Calculated properties

| formula | case | method | remark | shortest adsorbate–surface H–Al distance (H of the adsorbate, Al of the surface) [Å] | adsorbate net charge from Bader analysis [e] |
|---|---|---|---|---|---|
| non-crystalline Al$_2$O$_3$ with 7.2 OH nm⁻², on which O-H* + MoOF$_4$ → O-MoOF$_3$* + HF has taken place | H2 adsorbed, 1.11 nm² cell | r²SCAN+rVV10 | one patch of a glass that a learned potential made; the slab has a lower form | 2.57 | 0.00 |